DFT results

DFT (r2SCAN) gives an O atom (bonded to 4 Ga; 3.65 Å from the defect) at interstitial H (charge +1; as a hydroxyl; nearest metals Ga at 2.3 Å, Ga at 2.8 Å, Ga at 2.9 Å, Zn at 2.9 Å and Ga at 3.1 Å) in amorphous Ga-Zn oxide (Ga:Zn = 5:1) (remark: not checked against measurements; a learned potential made the glass; without the cell's charged background, about 0.2 eV higher per unit of positive charge; with the core hole its sign may differ) an initial-state O 1s core-level shift (CLS) from the mean O binding energy in the defect-free film of 0.07 eV and a ΔE_B(O 1s, initial state) with respect to the same site in the defect-free cell of 0.05 eV.
optB88-vdW//rev-vdW-DF2 predicts that the reaction Rh(C2H4)2(Cp)* → Rh(C2H4)2* + (Cp)* on Rh(111) precovered with 1.9 (Cp) per nm² (1.57 nm² cell) (remark: the same calculation in rev-vdW-DF2 missed its lab check on clean surfaces' barriers; any barrier to entering the layer is left out; only an estimate, as no saddle converged) has a transition-state energy relative to the gas-phase reactant of -0.27 eV.
rev-vdW-DF2 gives the band of the antisymmetric C-H stretch of CH3 bonded to three Mo (the higher in wavenumber of 2 such; one mode per cell) at the reacting site after the step NMe2* → NMe* + CH3* (earlier: NMe2 is adsorbed alone) on pristine Mo(110) (1.1 nm² cell) (remark: not checked against measurements; the product may have lower forms) an integrated IR absorption intensity per cell, polarised along the surface normal of 0.4 km/mol.
r²SCAN+rVV10 gives the etch step (*Ge)GeF3 + HF(g) + H2O(g) → *GeH + GeF4(g) + H2O(g) (HF breaking the last Ge-Ge back bond, with H2O as the proton's relay; once the site has reacted with 2 HF) on Ge(111), with one H on each top Ge atom (1.25 nm² cell) (remark: its k-points omit Γ, so the gap may be too wide; may include the relief of strain in an etched pit; other bonds change too; the product probably lies well above its usual form) an E_HOMO of the reacted slab (E_vac = 0, any gas product removed) of -4.65 eV and a lowest unoccupied eigenvalue of the reacted slab, referenced to the vacuum level, with no gas-phase products present of -3.21 eV.
r²SCAN+rVV10 predicts that a 3-atom Pd cluster on θ-TaN(0001) with a full layer of NH in the sites of the next N (unreacted with the surface) (remark: this method missed its lab check; the program warned about an electronic state; the slab's magnetism may be an artefact; an idealized termination; the flat form isn't level) has an E(heaped or upright) − E(flat-lying) of -0.33 eV.
DD-r²SCAN gives As_O in ZnO (zinc(II) oxide) (net spin 1 μB at charge +2 and 2 μB at charge +1, in a metastable form at charge +2) (remark: one charge is never the lowest (negative U); a lower electronic state was found; such barriers missed their lab check, and real ones can be far lower) an electron capture barrier from Marcus theory (initial charge state +2) of 1.51 eV, a classical thermal barrier for hole capture from the 1D configuration-coordinate model, starting charge state +1 of 0.01 eV and a Marcus barrier height for hole trapping at the defect with charge +1 of 0.00 eV.
DFT (r2SCAN) gives diffusion of the pair of substitutional S and a vacancy on Si sites in bulk fluorite CoSi2 (remark: not checked against measurements) a diffusion barrier of 2.08 eV.
HSE06+D3(BJ) predicts that an O vacancy with added H near the interface of amorphous HfO2 on monolayer MoS2 (1.1 Å into the amorphous HfO2 from interface 1) (remark: one site in one model; its depth differs with its charge; this method missed its lab check) has a one third of the trace of the 95Mo hyperfine tensor A, atom with the most spin, charge state -1 of 27.5 MHz.
rev-vdW-DF2 predicts that Pt_Mo defect 2.4 Å beneath the Si-terminated hexagonal MoSi2(10-11) surface has a signed vertical distance of Pt above the clean slab's top atoms of -2.47 angstrom, an off-site relaxation distance of platinum of 0.18 angstrom, a shortest d(Pt–Si) of 2.53 angstrom, a shortest d(Pt–Mo) of 3.01 angstrom, an AIM atomic charge q_Pt of -1.17 e and a maximum displacement of the host atoms of 0.42 angstrom.
RPBE//r²SCAN+rVV10 gives the reaction Hf* + 4 F* + 2 HNMe2(g) → Hf vacancy + HfF2(NMe2)2(g) + 2 HF(g) at a top Hf atom (originally bonded to 6 F) on amorphous HfOF2 (1.39 nm² cell) (remark: r2SCAN+rVV10 missed its lab check on which materials etch; one site of one small amorphous model) an overall reaction energy per atom removed of 3.20 eV.
HSE06 on r²SCAN geometries predicts that an O atom (bonded to 3 In and 1 Zn; 2.94 Å from the defect) at an O vacancy with one H 2.1 Å away (charge -1; as H on metal; the missing O was bonded to 3 In and 1 Zn; the metals nearest to the vacant site are In at 1.6 Å, In at 1.8 Å, Zn at 2.4 Å, In at 2.8 Å and In at 3.5 Å) in amorphous In-Ga-Zn oxide (In:Ga:Zn = 10:1:1) (remark: such values missed their lab check; a learned potential made the glass; it may ionize in a larger cell; metals trap two of the electrons, and in HSE06 such forms are almost never as stable as charge +1) has a ¹⁷O NMR quadrupolar coupling parameter C_Q of -3.85 MHz.
DD-PBE0 on HSE06 geometries predicts that the (B_Si + F_i) complex in zinc-blende SiGe (an ordered alloy, charge -1, spin 1/2, about C3v symmetry, nucleus: Si with 4 Ge at 2.39 to 2.40 Å, 5.55 Å from the atom with the most spin, mean of 3 alike) (remark: this charge is never the stable one; probably depends on the cell's size; the isotropic part lacks core polarization) has an isotropic part of the ²⁹Si hyperfine tensor of -33.8 MHz and an anisotropic HF interaction constant b for ²⁹Si (defined by A∥ = a + 2b) of -2.28 MHz.